{"formula": "BaIr2B2", "sg": "I4/mmm, #139", "xc": "r2SCAN+rVV10", "net moment [μB per atom]": 0.00}
{"formula": "Be2ZnP6", "sg": "P-1, #2", "xc": "DFT (r2SCAN)", "net moment [μB per atom]": 0.00}
{"formula": "ZrNbGa4", "sg": "Cmcm, #63", "xc": "DFT (r2SCAN)", "net moment [μB per atom]": 0.00}
{"formula": "Ni6Si2B", "sg": "P-62m, #189", "xc": "DFT (r2SCAN)", "net moment [μB per atom]": 0.00}
{"formula": "Y2GeO4", "sg": "C2/m, #12", "xc": "DFT (PBEsol)", "net moment [μB per atom]": 0.00}
{"formula": "Sr5Al5Ge", "sg": "P-6m2, #187", "xc": "r2SCAN+rVV10", "net moment [μB per atom]": 0.00}
{"formula": "Nb2S3", "sg": "P-6m2, #187", "xc": "DFT (r2SCAN)", "net moment [μB per atom]": 0.00}
{"formula": "TlTa6Se8", "sg": "P-6, #174", "xc": "DFT (r2SCAN)", "net moment [μB per atom]": 0.00}
{"formula": "CaH2", "sg": "P-3m1, #164", "xc": "HSE06+D3", "net moment [μB per atom]": 0.00}
{"formula": "NbW", "sg": "Pm-3m, #221", "xc": "DFT (r2SCAN)", "net moment [μB per atom]": 0.00}
{"formula": "La2Ti3O9", "sg": "C2/m, #12", "xc": "DFT (r2SCAN)", "net moment [μB per atom]": 0.00}
{"formula": "Ni(NO3)2", "sg": "I41/a", "xc": "r2SCAN+U+rVV10", "net moment [μB per atom]": 0.00}
{"formula": "Ca4MgSe5", "sg": "I4/m, #87", "xc": "DFT (r2SCAN)", "net moment [μB per atom]": 0.00}
{"formula": "TaNF2", "sg": "P6_3/mmc, #194", "xc": "r2SCAN+rVV10", "net moment [μB per atom]": 0.00}
{"formula": "V2S", "sg": "P4/nmm, #129", "xc": "DFT (r2SCAN)", "remark": "the magnetic order is undecided", "net moment [μB per atom]": 0.00}
{"formula": "Li2CuZn", "sg": "Fm-3m, #225", "xc": "DFT (r2SCAN)", "net moment [μB per atom]": 0.00}